Calculated properties

Calculations on the (001) surface of NbRu6Al5 (space group Immm) (12.7 Å film) with SG4 (remark: doubtful: it includes the strain energy of another functional's geometry) yield a surface energy per unit area of 2.62 J/m².